{"compound": "Hg3Ga3Te2SeI3", "space_group": "P31m", "method": "BLYP+D3", "theoretical energy gap [eV]": 0.56}
{"compound": "GeSnC3", "space_group": "R-3m", "method": "optB88-vdW", "theoretical energy gap [eV]": 0.00}
{"compound": "Ru", "system": "-3% [11-20] uniaxial strain", "method": "HSE06", "theoretical energy gap [eV]": 0.00, "experiment": "unstrained Ru (hexagonal, P63/mmc): band gap 0 eV (a metal, no gap)"}
{"compound": "PdAu2Zn2", "space_group": "R-3m", "system": "at 3 GPa", "method": "HSE06", "theoretical energy gap [eV]": 0.00}
{"compound": "ScMo5", "space_group": "C2/m", "system": "(001) biaxial strain, ε = +0.75%", "method": "HSE06", "theoretical energy gap [eV]": 0.00}
{"compound": "Rb2LiTlCl6", "space_group": "Fm-3m", "method": "HSEsol+SOC", "theoretical energy gap [eV]": 2.79}
{"compound": "RbCsY2Se4", "space_group": "P-6m2", "method": "HSE06", "theoretical energy gap [eV]": 2.79}
{"compound": "1T-HfS2", "space_group": "P-3m1", "system": "+1.5% biaxial strain in the (0001) plane", "method": "HSE06+D3(BJ)", "theoretical energy gap [eV]": 1.92, "experiment": "unstrained HfS2 (P-3m1): band gap 1.9 eV"}
{"compound": "CaInVF6", "space_group": "P312", "method": "HSE06", "theoretical energy gap [eV]": 3.46}
{"compound": "Mg3Cu2In", "space_group": "P4/mmm", "system": "on the lattice of Mg3Au2In", "method": "r²SCAN+SOC", "theoretical energy gap [eV]": 0.00}
{"compound": "Mg5Ni", "space_group": "P4/mmm", "method": "SCAN", "theoretical energy gap [eV]": 0.00}
{"compound": "InAlBP3", "space_group": "Cm", "method": "HSE06", "theoretical energy gap [eV]": 1.28}
{"compound": "Mg2Cd2Hg2TeS5", "space_group": "C2", "system": "+3% uniaxial strain along [010]", "method": "LDA", "theoretical energy gap [eV]": 0.51}
{"compound": "Zn3SSe2", "space_group": "I-4m2", "system": "(001) biaxial strain, ε = +0.8%", "method": "HSE06", "theoretical energy gap [eV]": 2.65}
{"compound": "GaAsSSe3", "space_group": "P1", "system": "in the InAsSSe3 lattice", "method": "HSE06", "theoretical energy gap [eV]": 2.33}
{"compound": "Ca6Se3O2", "space_group": "C2/m", "system": "+1% biaxial strain in the (001) plane", "method": "GW (G0W0@HSE06)", "theoretical energy gap [eV]": 1.50}